First-principles data

breakdown of RhO(CH2CHCH2) already adsorbed on rhodium (111) into RhO* and CH2CHCH2* | harmonic transition-state theory on RPBE//rev-vdW-DF2 | log10 of the rate constant of the forward reaction in s⁻¹ at 200 °C 2.5 | log10 of the rate constant of the forward reaction in s⁻¹ at 300 °C 4.2 | log10 of the rate constant of the forward reaction in s⁻¹ at 400 °C 5.4 | base-10 logarithm of the per-site reverse rate constant in s⁻¹ at 300 °C and unit coverages 10.3
reaction MoOCl4* + SiCl3* → MoOCl3* + SiCl4* on Si-terminated hexagonal MoSi2(10-11) | harmonic transition-state theory on r2SCAN+rVV10//rev-vdW-DF2 (remark: the same calculation in rev-vdW-DF2 missed its lab check on barriers; further bonds break past the saddle) | log10 of the forward rate constant in site⁻¹ s⁻¹ at 200 °C and unit coverages 2.0 | log10 of the forward rate constant in site⁻¹ s⁻¹ at 300 °C and unit coverages 4.0 | log10 of the forward rate constant in site⁻¹ s⁻¹ at 400 °C and unit coverages 5.4 | base-10 logarithm of the per-site reverse rate constant in s⁻¹ at 300 °C and unit coverages 4.7
splitting of chemisorbed MoO2Br into adsorbed MoOBr and an oxygen adatom on Si-terminated Mo3Si(110) | harmonic transition-state theory on optB88-vdW//rev-vdW-DF2 (remark: the same calculation in rev-vdW-DF2 missed its lab check on barriers) | log10 of the rate constant of the forward reaction in s⁻¹ at 200 °C 5.1 | log10 of the rate constant of the forward reaction in s⁻¹ at 300 °C 6.5 | log10 of the rate constant of the forward reaction in s⁻¹ at 400 °C 7.5 | base-10 logarithm of the per-site reverse rate constant in s⁻¹ at 300 °C and unit coverages 7.4
reaction Ru(dmpd)2* + O* → Ru(dmpd)* + CH3C(CH2)CHC(CH2)(CH3)O* on Ru(10-15), dmpd: 2,4-dimethylpentadienyl | harmonic transition-state theory on optB88-vdW//rev-vdW-DF2 (remark: the same calculation in rev-vdW-DF2 missed its lab check on barriers; a much lower path may exist; only an estimate, as no saddle converged) | log10 of the forward rate constant in site⁻¹ s⁻¹ at 200 °C and unit coverages -12.8 | log10 of the forward rate constant in site⁻¹ s⁻¹ at 300 °C and unit coverages -7.9 | log10 of the forward rate constant in site⁻¹ s⁻¹ at 400 °C and unit coverages -4.5 | base-10 logarithm of the per-site reverse rate constant in s⁻¹ at 300 °C and unit coverages -12.5
reaction Co(iPr-amd)* → Co(CH3CH(CH2)NC(CH3)NCH(CH3)CH3)* + H* on Co/Si-terminated CoSi(100), iPr-amd: N,N'-diisopropylacetamidinate | harmonic transition-state theory on r2SCAN+rVV10//rev-vdW-DF2 (remark: the same calculation in rev-vdW-DF2 missed its lab check on barriers; the energy of spin polarization is rev-vdW-DF2's; the slab's lower magnetic state isn't used) | log10 of the rate constant of the forward reaction in s⁻¹ at 200 °C 4.7 | log10 of the rate constant of the forward reaction in s⁻¹ at 300 °C 6.3 | log10 of the rate constant of the forward reaction in s⁻¹ at 400 °C 7.4 | base-10 logarithm of the per-site reverse rate constant in s⁻¹ at 300 °C and unit coverages 4.9
reaction Al(N(CH3)2)(CH3)* → Al(N(CH3)2)* + CH3* on W(110) | harmonic transition-state theory on rev-vdW-DF2 (remark: this method missed its lab check on barriers) | log10 of the rate constant of the forward reaction in s⁻¹ at 200 °C 5.7 | log10 of the rate constant of the forward reaction in s⁻¹ at 300 °C 6.6 | log10 of the rate constant of the forward reaction in s⁻¹ at 400 °C 7.3 | base-10 logarithm of the per-site reverse rate constant in s⁻¹ at 300 °C and unit coverages 6.0
elementary step Mo(HCl)NCl* → MoNCl* + HCl* on the Mo/N termination of β-Mo2N(001) | harmonic transition-state theory on optB88-vdW//rev-vdW-DF2 (remark: the same calculation in rev-vdW-DF2 missed its lab check on barriers) | log10 of the rate constant of the forward reaction in s⁻¹ at 200 °C 8.8 | log10 of the rate constant of the forward reaction in s⁻¹ at 300 °C 9.4 | log10 of the rate constant of the forward reaction in s⁻¹ at 400 °C 9.8 | base-10 logarithm of the per-site reverse rate constant in s⁻¹ at 300 °C and unit coverages 7.6
SiF3_ads → SiF2_ads + F_ads step on the Ru/Si-terminated surface of CsCl-type RuSi(110) | harmonic transition-state theory on r2SCAN+rVV10//rev-vdW-DF2 (remark: the same calculation in rev-vdW-DF2 missed its lab check on barriers) | log10 of the rate constant of the forward reaction in s⁻¹ at 200 °C 1.5 | log10 of the rate constant of the forward reaction in s⁻¹ at 300 °C 3.5 | log10 of the rate constant of the forward reaction in s⁻¹ at 400 °C 4.9 | base-10 logarithm of the per-site reverse rate constant in s⁻¹ at 300 °C and unit coverages 10.1